DFT results

We ran r2SCAN on Co2Sb3As (space group P-1) and found that its modulus of elasticity in shear is 80 GPa and its E is 194 GPa.

We ran r2SCAN on Ca4N2Cl (space group R-3m, no. 166) and found that its modulus of elasticity in shear is 17 GPa and its E is 46 GPa.

We ran r2SCAN+rVV10 on lead pyrotantalate (Pb2Ta2O7) (space group Ima2, no. 46) and found that its modulus of elasticity in shear is 76 GPa and its E is 193 GPa.

When Mo6Ru3PtN2 (space group R32, no. 155) is calculated with r2SCAN, the modulus of elasticity in shear is 111 GPa and the E is 299 GPa.

When Hf2TiC3 (space group P-3m1, no. 164) is calculated with r2SCAN, the modulus of elasticity in shear is 189 GPa and the E is 453 GPa.

When YAg2SnTe4 (space group R-3m, no. 166) is calculated with r2SCAN, the modulus of elasticity in shear is 17 GPa and the E is 45 GPa.

We ran r2SCAN on TaMoAu (space group C2/m, no. 12) and found that its modulus of elasticity in shear is 48 GPa and its E is 134 GPa.

We ran r2SCAN+rVV10 on Ta2FeIrGeSb (space group Pmn21, no. 31) and found that its modulus of elasticity in shear is 93 GPa and its E is 242 GPa.

When MgCdZnF6 (space group P42nm, no. 102) is calculated with r2SCAN, the modulus of elasticity in shear is 34 GPa and the E is 91 GPa.

When Co2TiGa (space group Fm-3m, no. 225) is calculated with r2SCAN, the modulus of elasticity in shear is 111 GPa and the E is 276 GPa.

We ran r2SCAN+U on PdF2-type nickel difluoride and found that its modulus of elasticity in shear is 62 GPa and its E is 162 GPa. In the lab, NiF2 (P42/mnm) shows a shear modulus of 45.9 GPa.

When Pb2CdS3 (space group C2/m, no. 12) is calculated with r2SCAN+rVV10, the modulus of elasticity in shear is 27 GPa and the E is 71 GPa.

When monoclinic cobalt diantimonide is calculated with r2SCAN, the modulus of elasticity in shear is 69 GPa and the E is 171 GPa.

We ran r2SCAN on Sr4Zn2Ta2O11 (space group Cm, no. 8) and found that its modulus of elasticity in shear is 47 GPa and its E is 125 GPa.

When MoOs3Al2 (space group P-3m1, no. 164) is calculated with r2SCAN, the modulus of elasticity in shear is 145 GPa and the E is 373 GPa.

When Y3Hf2N5 (space group C2/m, no. 12) is calculated with r2SCAN, the modulus of elasticity in shear is 156 GPa and the E is 375 GPa.